First-principles data

Q: What does phonons alone in r2SCAN, at 300 K give for antiperovskite InTi3C in Pm-3m, cubic?
A: The electronic mean free path ℓ at T = 300 K calculated with r²SCAN is 4.0 nm.